Simulation summary

PBEsol run on triclinic Mo2Cu2O7 (space group P-1) finished: theoretical density = 5.370 g/cm³, average nearest-neighbor distance ⟨d_NN⟩ = 1.809 Å, unit-cell parameter a = 6.039 Å, b-axis length = 7.059 Å, mean first-shell distance ⟨R⟩ for the Cu site = 2.159 Å
r2SCAN run on LuAgP2 (space group P4/nmm) finished: theoretical density = 7.963 g/cm³, average nearest-neighbor distance ⟨d_NN⟩ = 2.709 Å, unit-cell parameter a = 3.759 Å, lattice constant c = 10.18 Å, average distance from the Ag site to its 8 nearest neighbors = 2.677 Å